Simulation summary

Compound  Space group  Case  Method  Remark  Result
Pb3Zn2S5  I4/mmm, #139  -  HISS+SOC  -  m_e* 0.20 m_0
Nb2VReS8  Imm2, #44  -  rVV10  -  lowest optical phonon frequency at Γ (imaginary shown as negative) 23.96 cm^-1
Ru3Co4Ga  P4/mmm  -  MACE-MPA-0 (machine-learned potential)  -  shear modulus (VRH average) 102.5 GPa; modulus of elasticity (Hill average) 265.2 GPa; elastic stiffness constant C11 329.9 GPa; elastic stiffness constant C12 164.0 GPa; elastic stiffness constant C13 164.6 GPa; elastic stiffness constant C33 288.6 GPa
Ni6PtPd  Fm-3m  -  AM05  -  magnetic moment 0.6 μB per atom
MgZn5S6  C222, #21  in the MgCd5S6 lattice  PBEsol  -  incompressibility 25 GPa
Zr5Rh4Co  P4/mmm, #123  -  r²SCAN  -  density of electronic states g(E) within roughly 0.2 eV on either side of the Fermi level 1.002 states/eV per atom
NbWB2  P1  P1 order with 60% unlike pairs  PBEsol  doubtful: it relaxed to a cell whose proportions differ from the given one's by over 8%  calculated E_g 0.0 eV
C4Si  R3m, #160  +2.4% uniaxial strain parallel to [0001]  HSE06  -  calculated E_g 2.1 eV
pyrite-type GeN2  Pa-3, #205  -  r²SCAN  -  calculated direct band gap 3.393 eV
NiSe2  P6_3/mmc, #194  -  PBEsol+DMFT  -  calculated E_g 0.0 eV
In4Ga3AlAs8  P-4m2  -  PET-OMat-S (machine-learned potential)  -  E_form -0.3 eV per atom
Y4Ir7Si6  Im-3m  -  PBEsol  -  Poisson's ratio (Hill) 0.247; longitudinal wave speed c_L in a polycrystal 5.396 km s⁻¹; transverse acoustic velocity v_T in polycrystalline form 3.129 km s⁻¹; Debye temperature derived from elastic moduli 408.4 K
Hf3Pd4Si4  Immm, #71  in the Nb3Pd4Si4 lattice  r²SCAN  -  shear modulus (VRH average) 106.0 GPa; modulus of elasticity (Hill average) 273.3 GPa; Poisson's ratio (Hill) 0.289; longitudinal wave speed c_L in a polycrystal 5.795 km s⁻¹; transverse acoustic velocity v_T in polycrystalline form 3.159 km s⁻¹; Debye temperature derived from elastic moduli 423.0 K
MgGa2HfO6  R3  -  WC  -  calculated direct band gap 3.684 eV
HfSe3  P2_1/m, #11  -3% biaxial strain in (001), no Poisson relaxation  TASK  -  median photon energy of the optical transitions 4.686 eV
cubic double perovskite ScPb2TaO6  -  at p = 12 GPa  r²SCAN  -  calculated direct band gap 3.090 eV